r²SCAN+rVV10 gives Al₂TbGe₂ (P3̄m1, No. 164) a shear modulus of elasticity of 41 GPa and a Young's modulus E of 106 GPa.